crystal	case	functional	remark	result
fluorinated β-Ga2O3(010), with 11.6 F per nm²	ligand transfer F* + BCl3 → Cl* + BFCl2, which hands Cl to a top Ga atom (originally bonded to 3 F and 2 O), 1.37 nm² cell	rev-vdW-DF2//r2SCAN+rVV10	not checked against measurements; the surface is metastable, as it has a lower form	adsorption energy of the reactant in the initial state, negative when bound -1.26 eV
non-crystalline Ga-Zn oxide of metal composition Ga:Zn = 1:1	O atom (neighbours Ga at 1.84 Å (which has 4 O), Ga at 1.90 Å (4 O), Ga at 1.91 Å (4 O); 2.87 Å from the defect) at an O vacancy holding one H (charge +1; as H on metal; the missing O was bonded to 1 Ga and 2 Zn; nearest metals Zn at 1.6 Å, Zn at 1.9 Å, Ga at 2.8 Å, Ga at 3.2 Å and Ga at 3.4 Å)	r2SCAN ΔSCF	not checked against measurements; a learned potential made the glass; includes a lasting rearrangement of the glass; without the cell's charged background, about 0.2 eV higher per unit of positive charge	oxygen 1s core-level binding energy minus its mean value in the film without defects 0.61 eV
Ge(100)-(2×1) with singly H-capped dimer atoms and 18.8 O/nm² adsorbed	removal of one surface atom as Ge(g), 1.28 nm² supercell	rev-vdW-DF2//r2SCAN+rVV10	not checked against measurements; a rebuilt layer, which a real surface needn't reach; an upper bound	E_removal (easiest site found, any ligands from the surface) 5.26 eV
Fe_5/TiO2(110) (rutile, clean surface)	lowest in energy among the heaped or upright isomers	r2SCAN+rVV10	depends on the slab's thickness	shortest Fe-Fe distance in the cluster 2.38 Å; min. distance to a surface oxygen atom 1.98 Å; Q_Bader of the cluster 2.46 e; net spin magnetization of the cluster by Hirshfeld partitioning 16.1 Bohr magnetons; E_adh, frozen free-cluster reference (positive = bound) 8.39 eV
hydrogen-terminated diamond (111) surface with one H on each surface C	band of the C-H stretch of CH bonded to three C (the higher in wavenumber of 2 such; 3 modes per cell) at the reacting site after the step C-H* + Hf(NMe2)4 → C-Hf(NMe2)3* + HNMe2, 0.9 nm² surface cell	DFT (PBEsol)	not checked against measurements; the product may have lower forms; rough, from few k-points	in-plane IR intensity per cell (x + y) 3.6 km/mol
initially bare GaN(10-10), after adsorbing 8.1 F per nm²	reaction F(g) → F(surface), 0.99 nm² cell	HSE06//r2SCAN+rVV10	not checked against measurements; a rebuilt layer, which a real surface needn't reach	integral reaction energy at this coverage, averaged from zero coverage -4.21 eV
hydroxylated bixbyite In2O3(111), with 3.4 bridging OH per nm²	reaction O-InMe2* + OH → O-InMe(OH)* + Me (ligand's substitution by a radical; following O-H* + InMe3 → O-InMe2* + CH4; the grafted In is bonded to one O and one OH of the surface), 1.78 nm² cell	r2SCAN+rVV10	not checked against measurements; a barrierless path may exist; a lower path may exist	ΔETS with reactants at infinite separation as reference -1.22 eV; activation energy of the reverse reaction starting from the adsorbed products 0.32 eV
suspended 6-cation-layer-thick TiO2 membrane cut parallel to the (101) plane of anatase (I41/amd)	(2×1) surface supercell, unpassivated, 1 La_Ti + 1 F_O per 39 Å², dopants in the top cation layer	r2SCAN+rVV10	not checked against measurements	solution energy (taking up hexagonal La2O3 and HF and giving off rutile TiO2 and H2O) -0.857 eV per La; change in vacuum-level discontinuity on dopant incorporation (surface near the dopants minus remote surface) -2.03 eV
CHCCC_ad → CCCC_ad + H_ad on the (010) facet of ScSi terminated by both Sc and Si (axis lengths c < a < b)	-	harmonic transition-state theory on optB88-vdW//rev-vdW-DF2	the same calculation in rev-vdW-DF2 missed its lab check on barriers	log10(kf/s⁻¹) at 200 °C 0.7; log10(kf/s⁻¹) at 300 °C 2.9; log10(kf/s⁻¹) at 400 °C 4.4; log10 of the reverse rate constant in s⁻¹ at 300 °C, per site at unit coverages 1.7
F on O's site in amorphous In-Ga oxide (In:Ga = 1:5)	at an O site originally bonded to Ga at 1.87 Å, Ga at 1.94 Å, In at 2.16 Å	DD-PBE0	a learned potential made the glass; not checked against measurements; one site in one model	Fermi level, counted upwards from the conduction band minimum, at which the ion takes two electrons and parts into a neutral O vacancy and a distant ion (charge +1) -0.12 eV
InSb (F-43m) with Se on 1.56% of the Sb sites (2.3×10²⁰ cm⁻³)	periodic array of neutral dopants, at the undoped r2SCAN+rVV10 lattice, no spin-orbit coupling	LAK on r2SCAN geometries	the same calculation in HSE06 missed its lab check	theoretical carrier-induced bandgap shift at matched electron density (undoped host, uniform neutralising background) -0.003 eV
reaction Si2Cl6* → 2 SiCl3* on Si-terminated TaSi2(10-12) precovered with 6.5 Br per nm²	supercell area of 1.53 nm²	RPBE//rev-vdW-DF2	the surface itself rearranges; the layer rearranges into a higher form than its reference, and a lower one may exist; further bonds break past the saddle; the reactant is unbound in this method, so this means little	activation energy from the adsorbed reactant 4.66 eV